Computed values

DFT-PBEsol run on trigonal GaAl6BN8 (P3m1) finished: theoretical smallest direct gap = 3.451 eV
PET-OMat-S (machine-learned potential) run on rhombohedral Sc2Rh4ZnSn (R-3m) finished: volume = 16.0 Å³/atom